Computed values

Q: What does DFT (PBEsol) give for randomly placed Cl atoms on Si sites in NiSi2 (Fm-3m) (5.8 per 100 lattice sites, or 9% of the Si sites) (remark: many defects may have changed form on relaxing)?
A: The typical Cl–Cl NN distance is 3.06 Å, the typical nearest-neighbor distance from Cl to Ni is 2.25 Å, the typical nearest-neighbor distance from Cl to Si is 2.29 Å, the typical Ni–Ni NN distance is 3.67 Å, the typical nearest-neighbor distance from Ni to Si is 2.28 Å and the typical Si–Si NN distance is 2.61 Å.